{"compound": "monoclinic TaWMo2N4", "space_group": "C2", "system": "neutral W(Mo) center (site 1 of 2), 24-site supercell", "method": "rev-vdW-DF2", "density of states within about 0.4 eV of the Fermi level [states/eV per atom]": 0.512}
{"compound": "Hf2ZrNbN4", "space_group": "P-6m2", "system": "W substituting for Zr, 1 in 4", "method": "HSE", "density of states within about 0.4 eV of the Fermi level [states/eV per atom]": 0.286}
{"compound": "tetragonal TiAl2", "space_group": "I4_1/amd", "system": "vanadium on the titanium site, substitution level 1/8", "method": "r²SCAN", "density of states within about 0.4 eV of the Fermi level [states/eV per atom]": 0.458}
{"compound": "rhombohedral LaMnAl3", "space_group": "R-3m", "method": "HSE", "density of states within about 0.4 eV of the Fermi level [states/eV per atom]": 0.245}
{"compound": "hexagonal SrRhAs", "space_group": "P6_3/mmc", "system": "La(Sr) center, substitution level 1/8", "method": "r²SCAN", "density of states within about 0.4 eV of the Fermi level [states/eV per atom]": 0.750}
{"compound": "Cr3Si-type Nb3Si", "method": "LDA", "density of states within about 0.4 eV of the Fermi level [states/eV per atom]": 1.103}
{"compound": "tetragonal Ni2GaO4", "space_group": "I4_1/amd", "system": "Fe(Ga) center, substitution level 1/4", "method": "r2SCAN+rVV10", "density of states within about 0.4 eV of the Fermi level [states/eV per atom]": 0.429, "spin polarisation near the Fermi level [%]": 96.53, "net spin moment of the cell [μB]": 17, "largest spin moment on one atom [μB]": 3.749}
{"compound": "orthorhombic Ni5Sn3", "space_group": "Cmmm", "method": "HSE", "density of states within about 0.4 eV of the Fermi level [states/eV per atom]": 0.338}
{"compound": "rhombohedral Ba7Al10", "space_group": "R-3m", "system": "Zn(Al) center (site 2 of 3), substitution level 1/20", "method": "GGA-PBEsol", "density of states within about 0.4 eV of the Fermi level [states/eV per atom]": 0.524}
{"compound": "tetragonal BaCuGe3", "space_group": "I4mm", "system": "La(Ba) center, substitution level 1/5", "method": "PBEsol+D3(BJ)", "density of states within about 0.4 eV of the Fermi level [states/eV per atom]": 0.294}
{"compound": "rhombohedral Pd3Se4", "space_group": "R-3m", "system": "S(Se) center (site 1 of 2), substitution level 1/16", "method": "rVV10", "density of states within about 0.4 eV of the Fermi level [states/eV per atom]": 0.449}
{"compound": "tetragonal Pt5SnSb", "space_group": "P4/mmm", "system": "Si(Sb) center, substitution level 1/4", "method": "GGA-PBEsol", "density of states within about 0.4 eV of the Fermi level [states/eV per atom]": 0.338}
{"compound": "VNi5", "space_group": "Cmmm", "method": "HSE", "density of states within about 0.4 eV of the Fermi level [states/eV per atom]": 0.614}
{"compound": "tetragonal Mg9AgIn2", "space_group": "P4/mmm", "system": "neutral Va(Ag) center, 48-site supercell", "method": "HSE", "density of states within about 0.4 eV of the Fermi level [states/eV per atom]": 0.363}
{"compound": "orthorhombic CaAg2In5", "space_group": "Immm", "method": "vdW-DF-cx", "density of states within about 0.4 eV of the Fermi level [states/eV per atom]": 0.328}
{"compound": "tetragonal ThRuSi3", "space_group": "I4mm", "system": "neutral Ru(Th) center, 25-site supercell", "method": "r2SCAN+SOC", "density of states within about 0.4 eV of the Fermi level [states/eV per atom]": 0.352}
{"compound": "TiCuAl2", "space_group": "Cm", "system": "W substituting for Ti, 1 in 9", "method": "r²SCAN", "density of states within about 0.4 eV of the Fermi level [states/eV per atom]": 0.594}
{"compound": "trigonal TiMoS2Se2", "space_group": "P3m1", "system": "neutral F(i) center, 24-site supercell", "method": "rVV10", "remark": "doubtful: the cell, or its vacuum, may be too small for this result", "density of states within about 0.4 eV of the Fermi level [states/eV per atom]": 0.241}
{"compound": "Hf3VAl2C2", "space_group": "P3m1", "system": "neutral V vacancy, 32-atom cell", "method": "HSE", "density of states within about 0.4 eV of the Fermi level [states/eV per atom]": 0.263}
{"compound": "Cu3Sn", "space_group": "P63/mmc", "system": "Ge substituting for Cu, 1 in 18", "method": "HSE", "density of states within about 0.4 eV of the Fermi level [states/eV per atom]": 0.202}
{"compound": "Hf3Ir5B2", "space_group": "P4/mbm", "system": "Pd substituting for Ir (12-fold site), 10% Pd", "method": "optB88-vdW", "density of states within about 0.4 eV of the Fermi level [states/eV per atom]": 0.389}
{"compound": "A15 Nb3Ge", "system": "Ta(Ge) center, substitution level 1/8", "method": "optB88-vdW", "density of states within about 0.4 eV of the Fermi level [states/eV per atom]": 0.974}
{"compound": "NiAs-type ScTe", "method": "GGA-PBEsol", "density of states within about 0.4 eV of the Fermi level [states/eV per atom]": 0.786}
{"compound": "orthorhombic Cr2Co3Ir3", "space_group": "Fmmm", "method": "rMGGAC", "remark": "doubtful: the run may have ended in a false, metastable or unconverged electronic or spin state", "density of states within about 0.4 eV of the Fermi level [states/eV per atom]": 1.086, "spin polarisation near the Fermi level [%]": 32.63, "largest spin moment on one atom [μB]": 2.699}